Calculated properties

## the reaction SiCl3OH* → SiCl2OH* + Cl* on Si-terminated Mo5Si3(110)
RPBE//rev-vdW-DF2 results
remark: not checked against measurements
ΔE of reaction with adsorbates at infinite separation: -0.96 eV

## amorphous In-Ga-Zn oxide (In:Ga:Zn = 1:1:4), Zn atom (bonded to 5 O; to 4 O without the defect; 3.72 Å from the defect) at interstitial H (charge +1; as a hydroxyl; nearest metals Zn at 2.4 Å, Ga at 2.4 Å, Zn at 2.6 Å, In at 2.7 Å and Ga at 2.8 Å)
LAK on r²SCAN geometries results
remark: such values missed their lab check; a learned potential made the glass; includes a lasting rearrangement of the glass
electric quadrupole interaction constant C_Q(⁶⁷Zn): 7.8 MHz

## orthorhombic hafnium oxide (HfO₂) (Pca2₁), interstitial H atom next to an Y-on-Hf substitution, charge +1, C1 symmetry, local vibrational mode: the highest of 2, mainly a stretch of O-H
r2SCAN results
single-mode anharmonic fundamental ν01: 3426 cm^-1
anharmonic first-overtone frequency: 6664 cm^-1
anharmonic fundamental frequency with H replaced by D: 2527 cm^-1
anharmonic H/D frequency ratio: 1.356
relative anharmonic shift from the harmonic wavenumber: -5.0 %

## cubic Au (Fm-3m), substitutional La solute on the Au site at a coherent (111) twin boundary, ΔE = E(site) − E(bulk site)
PBEsol on rescaled r²SCAN geometries (VASP) results
remark: not checked against measurements
E_seg (hexagonal stacking, 0.0 Å from the fault midplane): -0.054 eV
site energy ΔE in a cubic (ABC) stacking environment, 2.4 Å from the central plane of the planar defect: -0.050 eV

## adsorbate-free Mo(110), one impact of a neutral 50 eV Ar atom, target at 0 K, bombarded at 55° to the normal, line of incidence 1.28 and 1.59 Å from two Mo atoms in the top surface plane, when the incident particle experiences the largest force
PBEsol on r²SCAN geometries results
remark: not checked against measurements; one trajectory, not a mean
system potential energy measured from that of the unperturbed target and the free projectile: 11.63 eV

## O_i near the m-HfO₂(001)/a-SiO₂ interface, 2.1 Å into the monoclinic HfO2 from interface 1, bonded to 1 O at charge +2, bonded to 1 Hf + 2 Si at charge -2
HSE06 results
remark: one site in one model; includes a wider rearrangement of the stack; the defect moves or rebonds away from this site; not converged with the cell's size; this method missed its lab check
trap level Et(0/-2) above EV of monoclinic HfO₂: 2.35 eV
EC(m-HfO₂) − E(0/-2): 3.33 eV
0/-2 CTL referenced to the VBM of amorphous SiO₂: 2.89 eV
(0/-2) charge transition level below the CBM of amorphous SiO₂: 4.58 eV

## the gas-phase abstraction Ru(PhEt)(chd) + F → Ru(cyclo[CH2CHCHCHCHCH])(PhEt) + HF, PhEt: ethylbenzene, chd: 1,3-cyclohexadiene
ωB97M-V//ωB97X-D3(BJ) results
remark: this method missed its lab check on activation energies
activation enthalpy at 298 K relative to the separated reactants on the doublet surface: -171.9 kJ mol⁻¹

## otherwise H-covered Si(001)-2×1, reaction Ga(CH3)2* + H* → GaCH3* + CH4(g) (elimination from an adsorbed fragment; the group's CH3 leaves with the other site's H) at the two atoms of one dimer (Ge-Ga(CH3)2 and Ge-H), 2.36 nm² cell
transition-state theory on r²SCAN+rVV10 results
remark: not checked against measurements
log10 of the first-order rate constant for barrier crossing in 1/s at 400 °C: 0.1
log10 of the first-order rate constant for barrier crossing in 1/s at 600 °C: 2.9
log10 of the first-order rate constant for barrier crossing in 1/s at 800 °C: 4.7
log10 of the first-order rate constant for barrier crossing in 1/s at 1000 °C: 5.9

## α-cristobalite SiO2(101) with 4.9 single silanols per nm², band of the rock of CH3 bonded to two Al (mixed with the Si-O stretch of OH bonded to Al and Si; the higher in wavenumber of 2 such; one mode per cell) at the reacting site after the step O-SiMe3* + Al2Me6 → O-Al2Me5* + SiMe4 (earlier: SiMe3(NMe2) binds at O-H and loses NMe2 as HNMe2), 1.6 nm² cell
r²SCAN+rVV10 results
remark: such values missed their lab check in r2SCAN+rVV10; the product may have lower forms
harmonic frequency ω: 848 cm^-1

## freestanding (110)-oriented film of SnO₂ in the α-PbO₂ structure (Pbcn, 4 cation layers thick), hkl in the 4.7 × 5.7 × 5.2 Å cell setting, 2 HF/39 Å² adsorbed on each face
r²SCAN+rVV10 results
remark: not checked against measurements; rough
triplet–singlet energy difference (positive when the singlet is lower): 3.8 eV

## diamond(111), with one H on each top C atom, after replacing 4.6 H per nm² by F, reaction H(surface) + HF(g) → F(surface) + H2(g), A = 0.88 nm² per surface cell
RPBE//r²SCAN+rVV10 results
remark: r2SCAN+rVV10 missed its lab check on metals
mean reaction energy between zero coverage and this coverage: 0.88 eV
coverage-averaged reaction energy, 1.1 nm⁻² → this coverage: 0.89 eV

## a Ga vacancy near the interface of pseudomorphic Al0.25Ga0.75N on GaN(0001), 4.2 Å into the GaN from interface 2, the N face, (000-1), of GaN against Al0.25Ga0.75N, at a site bonded to 4 N
HISS results
remark: one site in one model; the defect moves or rebonds away from this site; a broken-symmetry spin state; the same calculation in HSE06 missed its lab check
U_eff (q = +1): 1.01 eV

## TiN (Fm-3m), Ti-ended (111) surface, unreconstructed
LDA on rescaled PBEsol geometries results
remark: not checked against measurements
work function Φ: 4.83 eV

## 2H-WSe2 (P63/mmc), vacancy of W next to interstitial H, 2H polytype, at the measured lattice, charge -2, Cs but nearly C2v symmetry
PBEsol results
average H–W bond length over 2 bonds to the defect H: 1.884 angstrom

## 4H-SiC (P63mc), Al on Si's site next to F on C's site, 4H polytype, charge +2, on the C site with 4 Si at 1.89 Å and the Si site with 4 C at 1.89 to 1.90 Å, atom: F with 2 Si at 1.89 to 2.35 Å and 1 Al at 2.02 Å, part of the defect
r2SCAN results
net Bader charge on F in the ground state: -0.94 e

## amorphous In-Ga-Zn oxide (In:Ga:Zn = 3:2:1), O atom (neighbours In at 2.13 Å (which has 5 O), In at 2.16 Å (6 O), In at 2.21 Å (6 O), In at 2.35 Å (5 O)), defect-free, quenched sample 4, 1 eV broadening, energy scale calibrated to ZnO's measured peak
r²SCAN with a full core hole results
remark: not checked against measurements; a learned potential made the glass
O K-edge absorption cross section at the 1st of 3 peaks: 1.19 Mb
peak absorption cross section at the oxygen K edge (2nd peak out of 3): 0.72 Mb
σ_peak (O K-edge XAS, peak 3 of 3): 0.72 Mb

## V_N near the HfO₂/GaN(0001) interface, 6.2 Å into the GaN from interface 2, the N face, (000-1), of GaN against HfO2, total charge +2, reaction: H in the N vacancy → the vacancy + H on a nearby anion
r²SCAN + transition-state theory with a kT/h prefactor results
remark: one path at one site in one model; an end point may not be fully relaxed; a higher saddle may be missing; not checked against measurements
log10 of the zero-point-energy-corrected forward reaction frequency in Hz (s⁻¹) at 125 °C: -14.9
log10 of the zero-point-energy-corrected forward reaction frequency in Hz (s⁻¹) at 400 °C: -3.3

## wurtzite-structure ZnO with 8.33% of its cation sites occupied by Cd, (0001) layer biaxially strained by +2%, one Zn₄₄Cd₄O₄₈ quasirandom cell, no configurational averaging
LDA results
remark: the same calculation in r2SCAN+rVV10 missed its lab check
basal-plane high-frequency permittivity ε∞,11, 3 ∥ c: 5.46
high-frequency relative permittivity ε∞ along c: 5.36

## cubic BN (F-43m), struck B lattice atom, primary knock-on atom with 4 bonds to N, given 97.2 eV of kinetic energy along [-1 0.15 0.55], 46° from head-on with a bonded neighbor, aimed 0.7 Å wide of the N atom 2.9 Å ahead, one 184-atom simulation at 0 K
HSE06 on r²SCAN geometries results
remark: not checked against measurements
maximum potential energy along the trajectory relative to the perfect crystal: 81.49 eV

## elementary step Al(CH₃)₂Cl* → Al(CH₃)₂* + Cl* on the Al termination of RuAl(100) at 16.7 nm⁻² O precoverage, lateral cell area: 1.07 nm²
harmonic transition-state theory on rev-vdW-DF2 results
remark: this method missed its lab check on clean surfaces' barriers; the layer has a lower arrangement that the search missed; the surface itself rearranges; counts from the reactant's rearranged layer; any barrier to entering the layer is left out; may be too fast, as any rise to the separated fragments isn't counted
log10(reaction probability per collision from the gas) at 300 °C, site blocking by the layer ignored: 0.0

## amorphous LaAlO3, reaction La-O + HCl → La-Cl + H-O of one molecule with one La-O bond, at one 2.28 Å bond picked for a low transition state, with the attacked La bonded to 6 O, and the leaving O to 3 La at angles of 103° and 114° to the bond
r²SCAN+rVV10 results
remark: this method missed its lab check on reaction energies; a learned potential made the glass; other bonds change too; the search is unsure in glasses with a metal; the molecule falls apart with no barrier; the attacked bond doesn't fully break
ΔG of reaction at 25 °C, 1 bar per gas: -0.69 eV
ΔG of reaction at 400 °C, 1 bar per gas: -0.09 eV
ΔG of reaction at 900 °C, 1 bar per gas: 0.68 eV

## Zr-doped wurtzite ZnO with Zr on 4.17% of cation sites and charge-compensating vacancies on 4.17% of cation sites, zero stress, single Zn₄₄Zr₂O₄₈ SQS, lowest-energy unconstrained switching path found, 48 f.u. reversed
HSE06 on r²SCAN+rVV10 geometries results
remark: not checked against measurements
barrier height for polarization switching: 53.2 meV per formula unit

## the reaction IrCp(CO)2* + O* → Ir(cyclo[CCHCHCHCH])(CO)2* + OH* on Ir(111) precovered with 7.4 O per nm², 1.61 nm² cell
r²SCAN+rVV10//rev-vdW-DF2 results
remark: the same calculation in rev-vdW-DF2 missed its lab check on clean surfaces' barriers; it binds differently on the clean surface; the clean surface's cell may differ in width
transition-state destabilisation relative to the clean surface, both energies referenced to the gas (positive = less stable): 2.27 eV

## Si-H bond cleavage in Si(CH₃)₃-H, a cluster model of H-rich SiC or SiCO, by aqueous HF₂⁻, with 3 extra water molecules treated explicitly, 1 mol L⁻¹ etchant, direct pathway involving no adduct
LC-ωPBE-D3(BJ)/SMD//B3LYP-D4 results
remark: this method missed its lab check
effective activation Gibbs energy at 25 °C (maximum rise above the lowest preceding minimum, reactants included): 104.4 kJ mol⁻¹
log10 of the per-bond transition state theory rate in s⁻¹ at 25 °C in 1 M etchant: -5.5

## α-Al2O3 (R-3c), Zn on Al's site next to a vacancy of O, charge 0, spin 1/2, about C1 symmetry, nucleus: O with 4 Al at 1.85 to 2.01 Å, 4.01 Å from the atom with the most spin
r²SCAN on HSE06 geometries results
¹⁷O NQCC: 2.85 MHz
atomic spin population (Voronoi partitioning): 0.031 electrons

## single I atom adsorbed on Rh(111) with 1.3 preadsorbed hexafluoroacetylacetonate ligands per nm², 1.57 nm² cell, hfac: hexafluoroacetylacetonate
optB88-vdW//rev-vdW-DF2 results
remark: the same calculation in rev-vdW-DF2 missed its lab check on clean surfaces; the clean surface's cell may differ in width
change in adsorption energy relative to the clean surface (positive = weaker binding): -0.11 eV

## amorphous In-Zn oxide (In:Zn = 1:2), O atom (bonded to 2 In and 2 Zn at 2.04 to 2.21 Å), defect-free, quenched sample 4
r²SCAN with semicore states results
remark: such values missed their lab check; a learned potential made the glass
electric quadrupole coupling constant C_Q of the O-17 nucleus: 1.84 MHz

## (0001)-oriented β-Si₃N₄ with a mixed surface termination of F (6.0 per nm²) and NH (6.0 per nm²), ligand transfer F* + AlCl(CH3)2 → CH3* + AlFCl(CH3), which hands CH3 to a top Si atom (originally bonded to 3 N and 1 F), A = 1.50 nm² per surface cell
r²SCAN+rVV10 results
r(C-Si) at the TS, bond formed: 2.15 angstrom
r(Al-F) at the TS, bond formed: 1.74 angstrom
r(Al-C) at the TS, bond broken: 2.11 angstrom
r(F-Si) at the TS, bond broken: 1.98 angstrom
lower limit of the imaginary vibrational frequency at the transition state: 124 cm^-1

## a-Ru₃₀Si₄₅O₂₅, melt-quench model, fixed atomic positions
r²SCAN + Kubo-Greenwood on PBEsol geometries results
remark: this method missed its lab check on glasses; the true value may be far higher, owing to localization; glasses richer in Si come out far too low; its elements have begun to separate, so it may depend on the cell's size; a learned potential made the glass
zero-temperature resistivity: 828 μΩ-cm

## clean GaN(10-10), surface Ga atom (bonded to 3 N, and to O of the adsorbate; 0.1 Å below the adsorbate-free surface's top heavy atom) beside intact adsorbed H2O2, 1.01 nm⁻² coverage
r²SCAN ΔSCF on r²SCAN+rVV10 geometries results
remark: its lab check passed, but had no case like this; at best metastable, as a reacted form is lower
Ga 2p3/2 BE shift from the substrate signal: 0.47 eV
Ga 2p3/2 core-level shift excluding final-state screening, relative to the same line of the substrate: 0.26 eV
Ga 2p3/2 XPS shift due to final-state effects, measured from the substrate's own peak: 0.21 eV

## reaction Si₂Cl₆* → SiCl₂SiCl₃* + Cl* on Si-terminated CoSi₂(111) precovered with 1.8 PF₃ per nm², lateral cell area: 1.12 nm²
harmonic transition-state theory on rev-vdW-DF2 results
remark: this method missed its lab check on clean surfaces' barriers; may be too fast, as any rise to the separated fragments isn't counted
log10 of the forward rate constant in s⁻¹ at 200 °C: 0.7
log10 of the forward rate constant in s⁻¹ at 300 °C: 2.8
log10 of the forward rate constant in s⁻¹ at 400 °C: 4.2
log10(reaction probability per collision from the gas) at 300 °C, site blocking by the layer ignored: -9.2

## bare Pd(111), surface Pd atom (bonded to 9 Pd, and to S of the adsorbate; 0.1 Å above the adsorbate-free surface's top heavy atom; one of 2 alike) beside intact adsorbed EtSH, coverage 0.95 per nm²
RPBE ΔSCF on r²SCAN+rVV10 geometries results
remark: its lab check passed, but had no case like this
Pd 3d5/2 core-level binding energy relative to EF (calibrated against one experimental peak): 335.33 eV
Pd 3d5/2 BE shift from the substrate signal: 0.24 eV